DFT results

| compound | symmetry | case | functional | density-of-states mass of the electrons in HSE06 [mₑ] |
|---|---|---|---|---|
| BaTa2Se4 | Pbcm | carriers: electrons | HSE06 with spin-orbit coupling where it matters, at 300 K | 2.36 |
| Ga<sub>4</sub>Ge<sub>3</sub>O<sub>12</sub> | #10 | - | HSE06 with spin-orbit coupling where it matters, at 300 K | 0.29 |